formula & symmetry & system & functional & remark & result \\
\hline
lone Au adatom on 1.5% biaxially compressed Pt(111) & - & - & RPBE & not checked against measurements & lowest hopping diffusion barrier 0.147 eV \\
low-density amorphous structure of InGaZnO4 at 5.24 grams per cubic centimetre & - & Zn atom (bonded to 4 O; to 5 O without the defect; 2.73 Å from the defect) at interstitial H (charge +1; as a hydroxyl; nearest metals Ga at 2.4 Å, In at 2.6 Å, Zn at 2.7 Å, Ga at 2.9 Å and Zn at 3.4 Å) & r2SCAN meta-GGA & such values missed their lab check; a learned potential made the glass & zinc-67 quadrupolar coupling C_Q 14.5 MHz; η (EFG) 0.89 \\
BN & F-43m & interstitial H next to interstitial H, charge +1, spin 1/2, about C3v symmetry, nucleus: H with 1 B at 1.31 Å, part of the defect and with the most spin & HSE06 hybrid DFT & this charge is never the stable one & ¹H A-tensor principal component of least magnitude 857 MHz; intermediate-magnitude principal value of the ¹H hyperfine tensor 857 MHz; largest-magnitude principal value of the ¹H hyperfine tensor 941 MHz \\
amorphous Ga-Zn mixed oxide with a molar Ga-to-Zn ratio of 1:2 & - & Zn atom (neighbours O at 1.90, 1.95 and 2.02 Å; H at 1.66 Å; nearest metal Zn at 2.81 Å; 1.66 Å from the defect) at an O vacancy holding one H (charge +1; as H on metal; the missing O was bonded to 4 Zn; nearest metals Zn at 1.7 Å, Zn at 2.0 Å, Zn at 2.2 Å, Zn at 2.7 Å and Zn at 3.2 Å) & LAK ΔSCF on r2SCAN geometries & not checked against measurements; a learned potential made the glass; without the cell's charged background, about 0.2 eV higher per unit of positive charge & E_B(Zn 2p) − ⟨E_B(Zn 2p, defect-free film)⟩ 0.32 eV \\
Te-doped AlP (F-43m, 6.25% of P sites substituted, 1.5×10²¹ cm⁻³) & - & neutral dopants arranged periodically, fixed undoped r2SCAN cell, without spin-orbit interaction & TASK on r2SCAN geometries & not checked against measurements & ratio of free-electron concentration to dopant concentration 1 \\
amorphous Ga-Zn oxide (Ga:Zn = 5:1) & - & H atom (neighbours Ga at 1.61 Å (which has 3 O), Zn at 1.73 Å (3 O); nearest O at 2.39 and 2.66 Å) at an O vacancy holding two H (charge 0; as two H on metals; the missing O was bonded to 2 Ga and 1 Zn; nearest metals Ga at 1.7 Å, Ga at 1.9 Å, Zn at 2.0 Å, Ga at 3.0 Å and Ga at 3.2 Å) & HSE06 on r2SCAN geometries & such values missed their lab check, which had only other elements; a learned potential made the glass & ²H quadrupole coupling constant C_Q 0.103 MHz; η (EFG) 0.04 \\
α-cristobalite SiO2(101) at a single-silanol coverage of 4.9 groups/nm² & - & etch step (*O)3SiCl + H2O(g) → (*O)2SiCl(OH) + *OH (H2O breaking the Si-O back bond), lateral cell size: 1.63 nm² & HSE06-D3(BJ)//r2SCAN+rVV10 with a CCSD(T) cluster correction & not checked against measurements & adsorption energy E_ads before reaction (negative = exothermic) -0.73 eV \\
bare Ge(100), with buckled dimers (p(2×2)) & - & reaction ZrCp(NMe2)3 → Zr(C5H5)(NMe2)2* + NMe2* (dissociative adsorption), 1.28 nm² cell & HSE06-D3(BJ)//r2SCAN+rVV10 & r2SCAN+rVV10 missed its lab check on barriers; a higher saddle may lie on the way; the saddle covers only a later part of the step; the saddle covers only part of the step & reverse activation energy 0.30 eV \\
reaction Rh(acac)(cod)* → Rh(CH3C(O)CHC(CH2)O)(cod)* + H* on Rh(111) precovered with 5.7 CO per nm² & - & 1.57 nm² cell, acac: acetylacetonate, cod: 1,5-cyclooctadiene & harmonic transition-state theory on r2SCAN+rVV10//rev-vdW-DF2 & the same calculation in rev-vdW-DF2 missed its lab check on clean surfaces' barriers; any barrier to entering the layer is left out; the slab's lower magnetic state isn't used; may be too fast, as any rise to the separated fragments isn't counted & log10(reaction probability per collision from the gas) at 300 °C, site blocking by the layer ignored 0.0 \\
amorphous In-Zn mixed oxide with a molar In-to-Zn ratio of 1:1 & - & O atom (bonded to 3 In and 1 Zn; 3.94 Å from the defect) at interstitial H (charge -1; as H on metal; nearest metals Zn at 1.7 Å, Zn at 1.8 Å, Zn at 2.8 Å, Zn at 3.1 Å and In at 3.5 Å) & r2SCAN meta-GGA & not checked against measurements; a learned potential made the glass; usually not the lowest form at this charge; without the cell's charged background, about 0.2 eV higher per unit of positive charge; with the core hole its sign may differ & initial-state contribution to the O 1s binding energy shift from the average over O atoms in the defect-free film -0.21 eV; ΔE_B(O 1s, initial state) with respect to the same site in the defect-free cell -0.07 eV \\
NbN & No. 187 & vacancy-mediated migration of Zr, substituting for Nb, as a complex with a vacant Nb site & PBEsol on r2SCAN geometries & not checked against measurements & solute–vacancy binding energy (positive = attractive) 0.35 eV \\
thermal ALD of Al3Ti on Al-terminated Al3Ti(110) from Ti(N(CH3)2)2Cl2, then Al(CH3)3, then H2 & - & doses: 10 Pa for 2 s then 100 Pa for 10 s then 100 Pa for 10 s, with 5 s purges & a mean-field microkinetic model on rev-vdW-DF2 (worse than guessing on published processes) & this model missed its lab check; growth from the precursor alone may be false; the model has no sink for the precursor's carbon, so any that stays limits growth; saturation is unsure, as dense layers rebuild the surface; no growth of Al3Ti, with solid TiC favoured; that may be false, as this functional puts deposition too far uphill; not yet steady & net GPC (Al, 100 °C) -0.013 atoms/nm²; net GPC (Al, 300 °C) 0.014 atoms/nm² \\
short-circuited W(110)/Pca2_1-Hf0.5Zr0.5O2(001)/W(110) heterostructure & - & 8 cation monolayers, chemically ordered alloy, epitaxially strained bcc W, ideal abrupt monodomain, nonpolar reference cubic fluorite, P up from the bottom to the top electrode, single interstitial O between cation planes 4 and 5 (from the bottom), one per 79 Å² of cell area, charge-neutral, planes counted from the interface P points away from (the bottom) & r2SCAN+rVV10 & not checked against measurements & g(E_F) for cation layer 7 0.0086 per eV per cation; g(E_F) for cation layer 8 0.22 per eV per cation \\
tetragonal P42/nmc ZrO2 with Er substituting 6.25% of the cation sites and charge-compensating vacancies on 1.56% of the O sites & - & epitaxially strained to the (111) plane of the polar phase at 0% biaxial strain, in its own lowest-energy orientation, single Zr30Er2O63 SQS & HSE06 on r2SCAN+rVV10 geometries & the same calculation in r2SCAN+rVV10 missed its lab check & ΔE vs. polar Pca21 film 7.0 meV per formula unit \\
amorphous GeSe & - & reaction Ge-Ge + CH3OH → Ge-OCH3 + H-Ge of one molecule with one Ge-Ge bond, at one 2.47 Å bond picked as typical, with the attacked Ge bonded to 2 Se and 2 Ge, and the leaving Ge to 2 Se and 2 Ge at angles of 91°, 102° and 151° to the bond & r2SCAN+rVV10 & a learned potential made the glass & ZPVE contribution to the reactant-complex energy (w.r.t. the infinitely separated molecule and glass) 0.04 eV; zero-point correction to E_TS, with the free gas and the empty glass as reference -0.11 eV \\
clean GaN(10-10) & - & Si atom (in C6H16NSi; bonded to 2 H and N, and to N of the surface) of reacted SiH3(NiPr2) (split into C6H16NSi (on Ga and N) and H (on Ga)), surface concentration Γ = 1.01 nm⁻² & HSE06 ΔSCF on r2SCAN+rVV10 geometries & its lab check passed, but had no case like this; other products may be lower & Si 2p3/2 binding energy (referenced to the vacuum level of the adsorbate-free surface, calibrated to one measured line) 106.30 eV \\
rupture of the silicon–carbon bond of the low-k organosilicate model compound Si(OH)3-CH3 by the HF2⁻ anion in an aqueous medium & - & 2 additional explicit water molecules, 1 M etchant, associative mechanism & r2SCAN-D4/SMD//B3LYP-D4 & this method missed its lab check & ΔG of the reactant complex vs. separated reactants (25 °C) -0.3 kJ/mol; activation free energy from the separated reactants to the first transition state (Si–F bond formation) at 25 °C 54.4 kJ/mol; Gibbs energy of the addition intermediate at 25 °C measured from the isolated reactants 39.2 kJ/mol; ΔG‡(TS2) with respect to the separated reactants for Si–C scission with H transfer at 25 °C 138.1 kJ/mol; G_rel of the product complex (25 °C, reference: infinitely separated reactants) -98.6 kJ/mol \\
CH3 adsorbed on Ru/Si-terminated CsCl-type RuSi(110) precovered with 13.4 O per nm² & - & 0.97 nm² cell & rev-vdW-DF2 & the surface itself rearranges; the layer rearranges into a lower form than its reference; an adsorbed state may be short-lived; the layer has a lower arrangement that the search missed; may include a further rebuilding of the surface & minimum adsorbate–surface C–Si distance 1.86 Å; C-H bond length of the adsorbed species 1.10 Å \\
baddeleyite (ZrO2) & - & Pt substituting for Zr, charge -1, spin 1/2, about C1 symmetry, nucleus: Zr with 7 O at 1.99 to 2.32 Å, 3.97 Å from the atom with the most spin & HSE06 hybrid DFT & this charge is never the stable one & local spin population from Voronoi analysis 0.014 electrons; s contribution to the site's PAW-sphere spin magnetisation 0.002 electrons; N_d↑ − N_d↓ in the atom's PAW sphere 0.012 electrons \\
diamond cubic Si & Fd-3m & Sn on Si's site next to interstitial Ni, charge +1, spin 1/2, about Cs symmetry, nucleus: Si with 4 Si at 2.36 Å, 5.9 Å from the atom with the most spin, mean of 2 alike & HSE06 hybrid DFT & sensitive to the k-mesh & local spin population from Voronoi analysis 0.015 electrons; s contribution to the site's PAW-sphere spin magnetisation 0.001 electrons; spin-up minus spin-down p occupation in the atom's PAW sphere 0.006 electrons; N_d↑ − N_d↓ in the atom's PAW sphere 0.001 electrons \\
gaseous ZnH(SMe) & - & name: hydrido(methanethiolato)zinc & G0W0@ωB97X-D3(BJ)//ωB97X-D3(BJ) & - & ionisation energy of occupied level 1, counted from the highest, degenerate levels grouped 9.0 eV \\
gas-phase ligand exchange Mo(allyl)Cp(CO)2 + SiH(CH3)3 = MoHCp(CO)2 + Si(CH2CHCH2)(CH3)3 & - & - & PBE0-D3(BJ)//ωB97X-D3(BJ) & not checked against measurements & enthalpy of reaction at 298 K 143.6 kJ/mol \\
V_Si near the HfO2/Si(001) interface & - & depth 3.1 Å in the Si, upper (001) face against HfO2, interface 1 & HISS & one site in one model; shallow levels aren't counted; includes a wider rearrangement of the stack; the carrier is trapped on other atoms nearby; its rebonding leaves an atom further out short of a bond & energetically favored charge state with E_F at the VBM of silicon 2 e; equilibrium defect charge for the Fermi level at E_C of Si -2 e \\
gas-phase silylation TaH3Cp2 + Si2H6 → TaH2(SiH3)Cp2 + SiH4 & - & - & r2SCAN-D4//ωB97X-D3(BJ) & not checked against measurements & enthalpy of reaction at 298 K -33.1 kJ/mol \\
reaction [Mo(H2O)6]³⁺ + C2H6O7P2²⁻ ⇌ [Mo(C2H6O7P2)(H2O)4]⁺ + 2 H2O in aqueous solution & - & ligand, in any protonation state: 1-hydroxyethane-1,1-diphosphonate & ωB97M-V/SMD//B3LYP-D4 with 12 explicit outer waters & this method missed its lab check; the method's mean absolute error on like measurements is 2.5 log units & base-10 logarithm of the binding constant K at 25 °C 8.4; standard reaction free energy ΔG° at 25 °C -47.7 kJ/mol \\
gaseous P(iPr)3 & - & name: triisopropylphosphine & binary-encounter-Bethe (BEB) theory on Hartree-Fock orbitals with an ωB97M-V threshold & not checked against measurements & position of the maximum in the electron ionisation cross-section 72 eV \\
gaseous BMe2(OSiH3) & - & name: dimethyl(siloxy)borane & binary-encounter-Bethe (BEB) theory on G0W0 levels//ωB97X-D3(BJ) & not checked against measurements & position of the maximum in the electron ionisation cross-section 73 eV \\
reaction Ru(Me-amd)2(CO)2* → Ru(Me-amd)2(CO)* + CO* on Ru(10-15) precovered with 5.9 CO per nm² & - & 1.69 nm² cell, Me-amd: N,N'-dimethylacetamidinate & optB88-vdW//rev-vdW-DF2 & the same calculation in rev-vdW-DF2 missed its lab check on clean surfaces' barriers; the saddle has no imaginary mode on a rigid slab; any barrier to entering the layer is left out & E_TS − E(gas-phase reactant) -4.52 eV \\
gaseous Ni(OH)(iPr-amd) & - & name: (N,N'-diisopropylacetamidinato)(hydroxo)nickel & B2GP-PLYP-D3(BJ)//ωB97X-D3(BJ) & not checked against measurements; the double hybrid and the other functionals disagree; spin-contaminated; an electronic state is unsure & vertical EA -0.40 eV \\
wurtzite AlN & P63mc & Ta on Al's site, charge +1, spin 1/2, about Cs symmetry, nucleus: Al with 4 N at 1.88 to 1.91 Å, 3.26 Å from the atom with the most spin & DD-PBE0 on HSE06 geometries & - & e²qQ/h of ²⁷Al 2.07 MHz; local spin population from Voronoi analysis 0.013 electrons \\
gaseous IrHClI(CO)3 & - & - & ωB97X-D3(BJ) & - & μ 4.92 D \\
thermally activated ALD of MoSi2 on the silicon-terminated (10-11) plane of its hexagonal form, dosing MoO2Br2 and then SiH3N(CH3)2 & - & doses: 10 Pa for 2 s then 100 Pa for 10 s, with 5 s purges & a mean-field microkinetic model on rev-vdW-DF2 (worse than guessing on published processes) & this model missed its lab check; some by-products' volatility is assumed; saturation is unsure, as dense layers rebuild the surface; no growth of MoSi2, with solid SiO2 favoured; that may be false, as this functional puts deposition too far uphill; not yet steady & net GPC (Mo, 200 °C) 0.00 atoms/nm²; net GPC (Si, 200 °C) 0.0091 atoms/nm² \\